DFT results

reaction Ir(CH2CHCHCH2)(Cp)* → Ir(CH2CHCCH2)(Cp)* + H* on Ir(211) precovered with 5.5 H per nm², 1.82 nm² cell by rev-vdW-DF2 (remark: this method missed its lab check on clean surfaces' barriers; the clean surface was searched harder than the layer; it binds differently on the clean surface) => energy of the transition state less that on the clean surface, both relative to the gas 1.70 eV
clean Cu(100) surface, F atom (bonded to 2 Cu of the surface; one of 2 alike) of reacted NF3 (split into FN (on Cu) and 2 × F (on Cu)), coverage 0.99 per nm² by RPBE ΔSCF on r2SCAN+rVV10 geometries (remark: not checked against measurements; other products may be lower) => core-level F 1s binding-energy shift (relative to F bonded to N in gaseous NF3, after adding the adsorbate-free surface's work function) -7.40 eV
alpha-Al2O3 in R-3c, interstitial Pt, in the lowest form on its migration path by DFT-HSE06 (remark: depends on the cell's size; a rival form or path lies close; not checked against measurements) => lowest principal value of the elastic dipole (positive if it expands the crystal) (charge 0) 33.5 eV, middle principal value of the elastic dipole (positive if it expands the crystal) (charge 0) 36.5 eV, highest principal value of the elastic dipole (positive if it expands the crystal) (charge 0) 48.6 eV
F-43m GaP host with oxygen incorporated at 3.12% of the phosphorus lattice positions (7.7×10²⁰ cm⁻³), periodic array of neutral dopants, at the undoped r2SCAN lattice, no spin-orbit coupling by DFT-r2SCAN (remark: not checked against measurements) => energy of the conduction valley at L relative to the band edge (undoped host) 0.184 eV, energy of the conduction valley at Γ relative to the band edge (undoped host) 0.486 eV, change on doping in the energy of the conduction valley at Γ relative to the band edge -0.130 eV
Hf$_{0.5}$Zr$_{0.5}$O$_{2}$:(Al,H) in the polar Pca2₁ phase, 6.25% cation-site Al and 3.12% anion-site H, stress-free, one quasi-random Hf15Zr15Al2O62H2 cell by r2SCAN+rVV10 => mean Bader charge of Al 2.59 e, mean Bader charge of Hf 2.72 e, mean Bader charge of Zr 2.68 e, mean Bader charge of O -1.37 e, mean Bader charge of H -0.62 e
monoclinic HfO$_{2}$, pair made of O-site N and Hf-site Ta, on the O site with 3 Hf neighbours at a mean 2.08 Å, net spin 1 μB at charge +3 and 0 μB at charge +2, in a metastable form at charge +3 by DFT-r2SCAN (remark: one charge is never the lowest (negative U); the pair isn't bound at some charges; from an extrapolated curve; such barriers missed their lab check, and real ones can be far lower) => Marcus capture barrier (electron capture at charge +3) 1.72 eV
(101) surface of α-cristobalite SiO$_{2}$ with 4.9 Q³ silanols/nm², band of the Si-O stretch of O bonded to Hf and Si (mixed with the Hf-O stretch of O bonded to Hf and Si; one mode per cell) at the reacting site after the step O-H* + HfI4 → O-HfI3* + HI, 1.6 nm² cell by rev-vdW-DF2 (remark: not checked against measurements; the product may have lower forms) => infrared intensity (per cell, field normal to the surface) 420 km/mol
β-Si$_{3}$N$_{4}$ in P6$_{3}$/m, N-site P, 6h N site, charge -2, P relaxed off the site, no free-carrier scattering, 1e20 defects/cm³, averaged over directions by PBEsol (partly with r2SCAN force constants) + T-matrix and Boltzmann transport (remark: the same calculation in r2SCAN missed its lab check on dopants that give free carriers; the defect's scattering is probably a little low; this method makes the pure crystal's conductivity far too high) => lattice thermal conductivity at 300 K (with only the defect's force-constant change) 73.8 W/(m K)
monoclinic Ga$_{2}$O$_{3}$, pair made of Ga-site Li and Ga-site Si, charge 0, at a 4-fold site of Ga, C1 symmetry, local vibrational mode: the 2nd highest of 3, mainly a stretch of O-Si by PBEsol at r2SCAN's lattice (remark: its lab check passed, but had no case like this) => harmonic wavenumber 834 cm-1
HfZrO4 in Pc, Si on Hf's site next to a vacancy of O, polar orthorhombic phase, Hf and Zr in alternate (001) planes, charge +1, spin 1/2, on the O site with 2 Hf and 2 Zr at a mean 2.19 Å, about C1 symmetry by r2SCAN on HSE06 geometries (remark: this charge is never the stable one) => net spin on all the Hf atoms 0.29 electrons, net spin on all the O atoms 0.30 electrons, net spin on all the Si atoms 0.00 electrons, net spin on all the Zr atoms 0.41 electrons
monoclinic ZrO$_{2}$, pair made of Zr-site Hf and O-site N, charge +4, at a 3-fold site of O, C1 symmetry, local vibrational mode: the 2nd highest of 2, an asymmetric O-N-O stretch by DFT-r2SCAN (remark: its lab check passed, but had no case like this) => harmonic wavenumber 933 cm-1, harmonic wavenumber (¹⁵N in place of ¹⁴N at the defect's N) 914 cm-1
oxidation by aqueous H$_{2}$O$_{2}$ of the Si–Si bond in silicon modeled as a SiF$_{3}$–SiH$_{2}$OH cluster, 3 further explicit waters, etchant at 1 mol/L, multistep oxidation by ωB97M-V/SMD//B3LYP-D4 (remark: this method missed its lab check; in ωB97M-V/SMD it lies below a neighboring minimum, so is no barrier from that side) => Gibbs energy of the second transition state relative to the separated reactants (H transfer, 25 °C) 21.2 kJ/mol
hydrogen-passivated germanium (110) surface, reaction Si2Cl6(g) + H* → SiCl3* + SiHCl3(g) (exchange with a surface group; the two bonds swap partners) at a surface Ge atom, 1.36 nm² cell by HSE06-D3(BJ)//r2SCAN+rVV10 (remark: not checked against measurements) => activation barrier (from the adsorbed state) 2.34 eV, transition-state energy (relative to the separated reactants) 1.81 eV, reverse barrier (from the adsorbed products) 2.81 eV, overall barrier (largest rise from any state to a later one, desorption included) 2.34 eV
non-crystalline Ga-Zn oxide of metal composition Ga:Zn = 5:1, O atom (bonded to 2 Ga and 1 Zn; 2.85 Å from the defect) at an O vacancy (charge +2; the missing O was bonded to 3 Ga; nearest metals Ga at 2.1 Å, Ga at 2.6 Å, Ga at 2.7 Å, Ga at 2.9 Å and Ga at 3.8 Å) by DFT-r2SCAN (remark: not checked against measurements; a learned potential made the glass; includes a lasting rearrangement of the glass; without the cell's charged background, about 0.2 eV higher per unit of positive charge; with the core hole its sign may differ) => initial-state O 1s binding-energy shift (relative to its element's mean in the defect-free film) -0.45 eV, initial-state O 1s binding-energy shift (relative to the same atom without the defect) -0.06 eV
Rh(CO)$_{2}$ on Al/Rh-terminated RhAl(110) with 11.9 preadsorbed Al atoms/nm², 1.01 nm² cell by rev-vdW-DF2 (remark: this method missed its lab check on clean surfaces) => formation energy (against Rh(s), CH4(g), H2O(g) and H2(g)) 2.02 eV, change in adsorption energy from the clean surface (positive if weaker) -0.21 eV
Al2O3 on Al0.25Ga0.75N(0001), Al atom (bonded to 4 O at 1.77 to 1.88 Å; 2.0 Å from the defect's centre; 2.8 Å into the amorphous Al2O3 from the interface at the Ga face (0001) of Al0.25Ga0.75N) at an O vacancy (charge +1; spin moment 1 μB; 3.0 Å into the amorphous Al2O3 from the interface at the Ga face (0001) of Al0.25Ga0.75N) in a stack by PBEsol ΔSCF on HSE06 geometries (remark: atoms' shifts narrowly missed their lab check; one small model of the interface; the glass has partly ordered; the mean of any spin-split line; the frozen core made Al's shifts 12% off in test molecules) => core-level Al 2p binding-energy shift (relative to the same atom without the defect) 0.18 eV